DFT results

compound, space group, case, theory, remark, result
BaAu2P4, Fddd, Si on P's site, r2SCAN with HSE06 band edges, -, number of unpaired electrons in the 0 charge state 1; number of unpaired electrons in the -1 charge state 0.00
Ruddlesden–Popper Zr₂Ba₃O₇, -, Zr self-interstitial, r2SCAN with HSE06 band edges, further charges may be stable, number of unpaired electrons in the +4 charge state 0.00; number of unpaired electrons in the +3 charge state 1
Cd₄MgTe₅, #160, "Cd-site In, site 3a at 0 0 0.2", r2SCAN+rVV10 with HSE06 band edges, further charges may be stable, number of unpaired electrons in the +1 charge state 0.00; number of unpaired electrons in the 0 charge state 1
K3Na2SnP3, Cmce, "Na on K's site, site 8f at 0 0.24 0.18", r2SCAN+rVV10 with HSE06 band edges, -, number of unpaired electrons in the +1 charge state 1; number of unpaired electrons in the 0 charge state 0.00
BaSi₆ON₈, #44, missing O atom, r2SCAN with HSE06 band edges, further charges may be stable, number of unpaired electrons in the 0 charge state 0.00; number of unpaired electrons in the -1 charge state 1; number of unpaired electrons in the -2 charge state 0.00
KNaSmTaO5, P4/nmm, K vacancy, r2SCAN with HSE06 band edges, further charges may be stable, number of unpaired electrons in the 0 charge state 1; number of unpaired electrons in the -1 charge state 0.00
iridium trifluoride, #167, F self-interstitial, r2SCAN with HSE06 band edges, -, number of unpaired electrons in the +1 charge state 0.00; number of unpaired electrons in the 0 charge state 1; number of unpaired electrons in the -1 charge state 0.00
NbAg₃S₄, #215, missing Ag atom, r2SCAN+rVV10 with HSE06 band edges, -, number of unpaired electrons in the 0 charge state 1; number of unpaired electrons in the -1 charge state 0.00
Ba6Sc2Al4O15, P2/c, "N on O's site, site 2e at 0 0.72 0.25", r2SCAN with HSE06 band edges, further charges may be stable, number of unpaired electrons in the +3 charge state 2; number of unpaired electrons in the +2 charge state 1; number of unpaired electrons in the 0 charge state 1; number of unpaired electrons in the -1 charge state 0.00
CdAg₂SiSe₄, #121, missing Cd atom, r2SCAN+rVV10 with HSE06 band edges, further charges may be stable, number of unpaired electrons in the 0 charge state 0.00; number of unpaired electrons in the -1 charge state 1; number of unpaired electrons in the -2 charge state 0.00
CuLa₃GeS₇, #173, Ge-site Al, r2SCAN with HSE06 band edges, further charges may be stable, number of unpaired electrons in the 0 charge state 1; number of unpaired electrons in the -1 charge state 0.00
Zn₂CdS₃, #9, missing Cd atom, r2SCAN with HSE06 band edges, -, number of unpaired electrons in the +2 charge state 0.00; number of unpaired electrons in the 0 charge state 0.00; number of unpaired electrons in the -1 charge state 1; number of unpaired electrons in the -2 charge state 0.00